Calculated properties

[r2SCAN+U] V3F10 [Pmma]: volume per atom = 12.9 Å³/atom
[r2SCAN] CaMgGe2O6 [C2/c]: volume per atom = 12.2 Å³/atom
[r2SCAN+rVV10] CsGdMgTe3 [Cmcm]: volume per atom = 37.5 Å³/atom
[r2SCAN] Ta2NiGe [P-1]: volume per atom = 15.2 Å³/atom
[r2SCAN] Tb3Os [Pnma]: volume per atom = 26.7 Å³/atom
[r2SCAN+rVV10] Ca5GaBr5 [C2/m]: volume per atom = 30.8 Å³/atom
[r2SCAN+rVV10] BaIrAuBi2 [P21/m]: volume per atom = 26.4 Å³/atom
[r2SCAN] La5In2 [C2/c]: volume per atom = 33.5 Å³/atom
[r2SCAN] K3Na2TeO6 [C2/m]: volume per atom = 14.9 Å³/atom
[r2SCAN] full-Heusler Fe2TiGe [Fm-3m]: volume per atom = 11.8 Å³/atom
[r2SCAN+rVV10] MgTi8S16 [P-3m1]: volume per atom = 19.1 Å³/atom
[r2SCAN] Sc6RuTe2 [P-62m]: volume per atom = 22.1 Å³/atom
[r2SCAN] Ca2AgSn2 [P4/mbm]: volume per atom = 27.3 Å³/atom
[r2SCAN] Y2TiNi3Ge4 [P-4m2]: volume per atom = 16.6 Å³/atom
[r2SCAN] Y2Cr4Ge3C3 [C2/c]: volume per atom = 13.8 Å³/atom
[r2SCAN] La2IrCu2 [C2/m]: volume per atom = 22.9 Å³/atom